First-principles data

| compound | space group | system | method | remark | result |
|---|---|---|---|---|---|
| Ta3CrAl2C2 | P3m1 | - | HSE06 | - | lowest q = 0 optical phonon frequency ν_opt (minus sign if imaginary) 72.57 cm⁻¹ |
| Co2Cu4Al9 | P-3m1 | - | SevenNet-0 (machine-learned potential) | - | lowest q = 0 optical phonon frequency ν_opt (minus sign if imaginary) 53.73 cm⁻¹ |
| Sc4LaZn | Pmma | - | PET-OMAD-S (machine-learned potential) | - | lowest q = 0 optical phonon frequency ν_opt (minus sign if imaginary) 50.65 cm⁻¹ |
| SrMgAg2In2 | P-3m1 | - | HSE12s | - | lowest q = 0 optical phonon frequency ν_opt (minus sign if imaginary) 46.62 cm⁻¹ |
| Ru6CoCu | Pm-3 | - | MACE-MPA-0 (machine-learned potential) | - | lowest q = 0 optical phonon frequency ν_opt (minus sign if imaginary) -82.80 cm⁻¹ |
| GeSeTe | - | nanosheet, biaxial strain ε∥ = -1% | r2SCAN | - | lowest q = 0 optical phonon frequency ν_opt (minus sign if imaginary) 66.17 cm⁻¹ |
| MnNi2Al5 | I4/mmm | - | PBEsol | - | lowest q = 0 optical phonon frequency ν_opt (minus sign if imaginary) 147.9 cm⁻¹ |
| CoNi3Se4 | P-43m | - | MACE-MPA-0 (machine-learned potential) | - | lowest q = 0 optical phonon frequency ν_opt (minus sign if imaginary) 65.97 cm⁻¹ |
| C3H3IN2O3 | P21/m | at 4.5 GPa | HSE06+D3(BJ) | - | lowest q = 0 optical phonon frequency ν_opt (minus sign if imaginary) 54.49 cm⁻¹ |
| Ru6Al5Si | Cmmm | - | SevenNet-l3i5 (machine-learned potential) | - | lowest q = 0 optical phonon frequency ν_opt (minus sign if imaginary) 94.53 cm⁻¹ |
| CuAl2AsSe2 | I-4m2 | - | PET-MAD-S 1.6 (machine-learned potential) | - | lowest q = 0 optical phonon frequency ν_opt (minus sign if imaginary) 66.82 cm⁻¹ |
| KLuTe2 | P6_3/mmc | - | BEEF-vdW | - | lowest q = 0 optical phonon frequency ν_opt (minus sign if imaginary) 21.55 cm⁻¹ |
| Lu2SnSe | R-3m | - | PBEsol | - | lowest q = 0 optical phonon frequency ν_opt (minus sign if imaginary) 84.81 cm⁻¹ |
| Ni2CuSb | P4/mmm | - | PBEsol | - | lowest q = 0 optical phonon frequency ν_opt (minus sign if imaginary) 135.0 cm⁻¹ |
| BaPtP6 | C2/m | - | vdW-DF | - | lowest q = 0 optical phonon frequency ν_opt (minus sign if imaginary) 42.55 cm⁻¹ |
| Pt3AgCu2Al2 | Pmmm | - | PBEsol | - | lowest q = 0 optical phonon frequency ν_opt (minus sign if imaginary) 71.26 cm⁻¹ |
| MoIr3Al2 | P4/mmm | - | PBEsol | - | lowest q = 0 optical phonon frequency ν_opt (minus sign if imaginary) 94.82 cm⁻¹ |
| silver(II) sulphate | I-4 | - | MACE-MPA-0 (machine-learned potential) | doubtful: it relaxed to a cell whose proportions differ from the given one's by over 8% | lowest q = 0 optical phonon frequency ν_opt (minus sign if imaginary) 33.19 cm⁻¹ |
| Ti2HfC | P6_3/mmc | - | r2SCAN | - | lowest q = 0 optical phonon frequency ν_opt (minus sign if imaginary) 32.92 cm⁻¹ |
| Na3Cl2Br | P-3m1 | - | PBEsol | - | lowest q = 0 optical phonon frequency ν_opt (minus sign if imaginary) 72.41 cm⁻¹; average high-frequency dielectric constant 2.702; isotropically averaged refractive index n(λ → ∞) 1.644; refractive index difference ne − no -0.006 |
| Mg2CdZn2Te5 | I-4m2 | - | PET-MAD-S 1.6 (machine-learned potential) | - | lowest q = 0 optical phonon frequency ν_opt (minus sign if imaginary) 34.11 cm⁻¹ |
| Mg5S2SeTe2 | Cm | - | PET-OMAD-S (machine-learned potential) | - | lowest q = 0 optical phonon frequency ν_opt (minus sign if imaginary) 42.80 cm⁻¹ |
| CuY2PSe2 | I-4m2 | - | LDA | - | lowest q = 0 optical phonon frequency ν_opt (minus sign if imaginary) 10.33 cm⁻¹ |
| V6SnSb | Pm-3 | - | PBEsol | - | lowest q = 0 optical phonon frequency ν_opt (minus sign if imaginary) 103.8 cm⁻¹ |
| Co2Ag2Sn3 | Amm2 | - | PET-OMat-S (machine-learned potential) | - | lowest q = 0 optical phonon frequency ν_opt (minus sign if imaginary) -50.37 cm⁻¹ |
| ZnSiPAs | Cc | - | r2SCAN | - | lowest q = 0 optical phonon frequency ν_opt (minus sign if imaginary) 93.51 cm⁻¹ |
| ZrInSn | Cmcm | - | PET-MAD-S 1.6 (machine-learned potential) | - | lowest q = 0 optical phonon frequency ν_opt (minus sign if imaginary) 57.51 cm⁻¹ |
| Ba3Au2Hg2Sb4 | P-3m1 | - | PET-OMAD-S (machine-learned potential) | - | lowest q = 0 optical phonon frequency ν_opt (minus sign if imaginary) 20.05 cm⁻¹ |
| YPdAl5 | P4/mmm | - | HISS+SOC | - | lowest q = 0 optical phonon frequency ν_opt (minus sign if imaginary) 139.4 cm⁻¹ |
| LaAg2BiO2Se2 | P4mm | - | PBEsol | - | lowest q = 0 optical phonon frequency ν_opt (minus sign if imaginary) 37.10 cm⁻¹ |
| Sc4S3 | Cmmm | - | PET-OMat-S (machine-learned potential) | - | lowest q = 0 optical phonon frequency ν_opt (minus sign if imaginary) 113.8 cm⁻¹ |
| Nb6MnMg | Pm-3 | - | PET-OMat-S (machine-learned potential) | - | lowest q = 0 optical phonon frequency ν_opt (minus sign if imaginary) 73.07 cm⁻¹ |